Simulation summary

[PBEsol] 4H-SiC(0001), with one H on each top Si atom, band of the bend of SiH bonded to three C (8 modes per cell) at the reacting site before the step Si-H* + SiMe3(NMe2) → Si-SiMe3* + HNMe2, 1.0 nm² cell (remark: not checked against measurements; rough, from few k-points): IR band intensity per simulation cell (sum over both field directions parallel to the surface) = 2700 km/mol
[rev-vdW-DF2 on r2SCAN+rVV10 geometries] hydrogenated amorphous silicon carbide (SiC:H) with 42% H (modelled as Si40C44H60), one NO molecule, at one cell's bottleneck, in a ring of 9 Si and 9 C atoms, centred 1.84 Å from the nearest atom of the undisturbed glass, closest contact N to H 1.84 Å (remark: not checked against measurements; the glass is a bond-switching model; the search can miss sites where the gas takes an electron or reacts; for the intact gas, which may also react with the glass): permeation activation energy E_P (maximum along the most favorable pathway through the glass, measured from the free gas) = 1.38 eV, migration barrier from the lowest-energy site to the highest saddle point on the most favorable path through the glass = 1.76 eV
[r2SCAN+rVV10] a 3-atom Ir cluster on Mo(110), lowest heaped or upright form: minimum Ir-Ir interatomic distance in the cluster = 2.38 Å, d_min(Mo_surf) = 2.43 Å, net Bader charge of the cluster = -1.68 e, cluster-projected net spin moment, Hirshfeld scheme = 0.9 μB, energy to detach the cluster from the support with its shape held frozen (positive if bound) = 12.00 eV
[r2SCAN+rVV10] Au_6/θ-TaN(0001)-Ta (clean surface, Ta-terminated), lowest total energy among the structures sampled, no cluster-surface reaction (remark: this method missed its lab check; a larger cell may hold a lower, longer shape; the program warned about an electronic state; the slab's magnetism may be an artefact): E_b/n relative to isolated adatoms (positive = attractive) = -0.05 eV, E_(N−1) + E_1 − E_N (adsorbed clusters and isolated adatom) = -0.03 eV, energy per atom relative to the bulk metal = -0.86 eV, per-atom atomisation energy of the adsorbed cluster into gas-phase atoms, leaving the clean slab = 4.68 eV, energy to split into supported clusters of 4 and 2 atoms = 0.01 eV, energy to split into supported clusters of 3 and 3 atoms = -0.04 eV
[HSE06 on r2SCAN geometries] amorphous ternary oxide containing indium and zinc in a mole ratio of 1 to 5, Zn atom (neighbours O at 1.90, 2.04 and 2.20 Å; nearest metal Zn at 2.71 Å; 1.8 Å from the defect) with the most spin in its sphere at an O vacancy (charge +1; the missing O was bonded to 4 Zn; nearest metals Zn at 1.8 Å, Zn at 2.1 Å, Zn at 2.3 Å, Zn at 2.6 Å and Zn at 3.6 Å) (remark: not checked against measurements; a learned potential made the glass; it may ionize in a larger cell; the isotropic part lacks core polarization; this form is never the stable one in HSE06): isotropic ⁶⁷Zn hyperfine coupling constant = 280 MHz, ⁶⁷Zn hyperfine coupling A_xx (smallest-magnitude principal value) = 272 MHz, principal ⁶⁷Zn hyperfine coupling constant of intermediate magnitude = 273 MHz, largest-magnitude principal value of the ⁶⁷Zn hyperfine tensor = 296 MHz
[r2SCAN+rVV10] perovskite BaTiO₃:Sn (4 Sn_Ti per 8 f.u.), single quasirandom configuration, fully relaxed at zero pressure (remark: not checked against measurements): formation energy relative to 0.5 perovskite BaTiO₃ + 0.5 perovskite BaSnO₃ = -4.0 meV per formula unit
[PBEsol] Cu_n cluster (n = 3) on Si₀.₅Ge₀.₅(100)-(2×1) precovered with one H per dimerized surface atom, unreacted with the surface (remark: the same calculation in r2SCAN+rVV10 missed its lab check; rests on an intact structure that is metastable against reacting with the surface; the flat form isn't level): energy of the heaped or upright form less the flat-lying form = 0.51 eV
[transition-state theory on optB88-vdW//r2SCAN+rVV10] β-phase Si₃N₄(0001) covered by 6.0 OH and 6.0 NH per nm², Mo(CO)6 adsorbed, cell footprint 1.50 nm² (remark: not checked against measurements; the slab has a lower form): Arrhenius E_a for molecular desorption at 250 °C = 0.58 eV, log10 of the molecular desorption rate constant in s⁻¹ at 150 °C = 10.1, log10 of the molecular desorption rate constant in s⁻¹ at 250 °C = 11.5, log10 of the molecular desorption rate constant in s⁻¹ at 350 °C = 12.4, log10 of the molecular desorption rate constant in s⁻¹ at 450 °C = 13.0